First-principles data

According to optB88-vdW//rev-vdW-DF2, the reaction Si2Cl6* → 2 SiCl3* on Si-terminated tetragonal MoSi2(112) precovered with 3.0 (Cp) per nm² (1.65 nm² surface supercell) (remark: the same calculation in rev-vdW-DF2 missed its lab check on clean surfaces' barriers; the surface itself rearranges; the layer rearranges into a higher form than its reference, and a lower one may exist; the search may have missed a lower arrangement of the layer; DFT didn't follow the whole path; further bonds break past the saddle) has an activation barrier relative to the adsorbed reactant of 1.90 eV and a transition-state energy referenced to the vapor-phase reactant of 1.04 eV. At the optB88-vdW//rev-vdW-DF2 level, the loss of one H atom from adsorbed CH2CHCO to the Ni(111) surface, leaving CHCHCO* and H* (remark: the same calculation in rev-vdW-DF2 missed its lab check) shows an activation barrier relative to the adsorbed reactant of 0.51 eV.